First-principles data

At the r²SCAN level, monoclinic La4N2Se3 (#12) shows a r2SCAN gap without the coupling of 1.49 eV. At the r2SCAN+U level, SrNiCmO4 (I4mm) shows a states at Fermi level with spin-orbit coupling of 0.19 per eV per atom. According to r²SCAN, Ba3Pd2Ga9 (Immm) has a colour CIELAB (L*) of 81, a colour CIELAB (a*) of 0.00, a colour CIELAB (b*) of 3 and a colour CIELAB (C*) of 3. At the r2SCAN+rVV10 level, rhombohedral Tl3Np3ZrS8 (#166) shows an effective density of valence states at 300 K of 2.8e+19 per cm³, a distance to the next valence band of its spin of 0.00 eV and a distance to the valence top of the other spin of 1.47 eV. At the r2SCAN+U level, triclinic Ho2Cu(SO4)2(TeO3)2 (#2) (remark: 4f levels left out) shows an energy above hull of 0.0 meV/atom, a density of 5.61 g/cm³, a net moment without 4f moments of 0.00 μB per formula unit and a formation energy with spin-orbit coupling of -2.093 eV/atom. According to r²SCAN, hexagonal Ag3In4 (#191) has a permittivity at 633 nm (ε1) of -28 and a permittivity at 633 nm (ε2) of 14. At the r²SCAN level, Pt2Cu5Au (I4/mmm) shows a calculated band gap of 0.0 eV. At the r2SCAN+rVV10 level, orthorhombic K3VS4 (#62) shows a mean Bader basin volume (K) of 21.3 Å³, a mean Bader basin volume (V) of 9.6 Å³ and a mean Bader basin volume (S) of 35.4 Å³. According to r2SCAN+rVV10, orthorhombic Rb3AgS2 (#72) has a nearest neighbours (Ag–S) of 2.39 Å and a nearest neighbours (Rb–S) of 3.18 Å. According to r²SCAN, Y4PdS3 (Cmmm) has a formation energy of -1.9 eV per atom. According to r²SCAN, cubic ScMgIrCu (#216) has a reflectance (450 nm) of 42 %, a reflectance (550 nm) of 47 %, a reflectance (633 nm) of 64 % and a reflectance (650 nm) of 66 %. According to r2SCAN+rVV10 shifted to the HSE06 gap, orthorhombic C3H8N2O6Zn (#19) has an onset of direct absorption at 1 per μm of 6.63 eV, a calculated onset above band gap of 0.31 eV, an onset of direct absorption at 10 per μm of 7.65 eV, a direct absorption at 589 nm of 0.00 per μm and an efficiency of an ideal solar cell 0.5 μm thick by direct absorption of 0.0 %.